DFT results

## Sc3P2(100) slab (#62), Sc-terminated, with ScP beneath
r2SCAN results
electron work function: 2.7 eV

## Yb2MgS4 (Fd-3m), (110) surface, ending in YbS1.5 (out of YbS2) over YbMgS2
r2SCAN results
electron work function: 5.4 eV

## Ca3Ag4In2(20-1) slab (#12), CaAg-terminated, with Ag beneath
r2SCAN results
electron work function: 2.8 eV

## SmTl3(100) slab (#221), SmTl-terminated, with 2 Tl beneath
r2SCAN results
electron work function: 3.3 eV

## ZrIn3(101) slab (#139), terminated by half a layer of In, with In, In and Zr beneath
r2SCAN results
electron work function: 4.3 eV

## CaAg2(101) slab (#74), terminated by 2 Ag, with Ca beneath
r2SCAN results
electron work function: 3.9 eV

## CaMgNi4 (F-43m), (100) surface, ending in half a plane of Ni over Ca
r2SCAN results
electron work function: 3.2 eV

## ordered Hf0.25Zr0.75Ru(11-20) slab (#166), HfZr3Ru4-terminated, with HfZr3Ru4 beneath
r2SCAN results
electron work function: 4.2 eV

## TiCo2B4(011) slab (#71), Ti-terminated, with Co beneath
r2SCAN results
electron work function: 3.5 eV

## Mn3Pd5(110) slab (#65), Pd-terminated, with Mn beneath
r2SCAN results
electron work function: 4.3 eV

## Nb2Cr2C3 (C2/m), (100) surface, ending in Nb over Cr
r2SCAN results
electron work function: 4.5 eV

## hexagonal V2N(11-21) slab, terminated by 3 V, with 2 N beneath
r2SCAN results
electron work function: 4.4 eV

## Y3Mg3AgAu2(10-10) slab (#189), Mg-terminated, with Au beneath
r2SCAN results
electron work function: 3.6 eV

## Sc5Si2Te(110) slab (#140), terminated by half a layer of Sc2Te2, with 2 Sc beneath
r2SCAN results
electron work function: 3.2 eV

## Sr2ScGeSe5(010) slab (#36), terminated by half a layer of Se, with Se beneath
r²SCAN+rVV10 results
electron work function: 4.2 eV

## ScGeO(001) slab (#129), Sc-terminated, with 2 O beneath
r2SCAN results
electron work function: 4.1 eV

## Fe3Ge2(0001) slab (#166), terminated by 2 Ge, with 3 Fe beneath
r2SCAN results
electron work function: 5.1 eV

## ThFe2Al10(110) slab (#63), terminated by 2 Al, with Al beneath
r2SCAN results
electron work function: 4.3 eV

## ordered Sr0.05Ca0.95(100) slab (#123), SrCa9-terminated, with 10 Ca beneath
r2SCAN results
electron work function: 2.8 eV

## Cu3MnS4 (I-42m), (112) surface, ending in 0.5 S (out of 4 S) over Cu3Mn
r2SCAN results
electron work function: 5.7 eV

## Nb10Si7(0001) slab (#162), terminated by 3 Si, with 3 Nb beneath
r2SCAN results
electron work function: 4.5 eV

## Sc4Ni3Zn (P4/mmm), (101) surface, ending in NiZn over 2 Sc
r2SCAN results
electron work function: 3.7 eV

## ScTiRu2(100) slab (#225), ScTi-terminated, with 2 Ru beneath
r2SCAN results
electron work function: 3.4 eV

## Mg2In3Sn3 (Pmmm), (010) surface, ending in half a plane of Mg2Sn2 over In3Sn
r2SCAN results
electron work function: 3.8 eV